First-principles data

compound & method & remark & dissociation energy at 0 K [eV] \\
\hline
reaction Mo(CO)2(PH3)⁺(g) → Mo(CO)2⁺(g) + PH3(g) & ωB97M-V//ωB97X-D3(BJ) & not checked against measurements; unsure, as CCSD(T) disagrees; a ground state's spin is unsure & 1.54 \\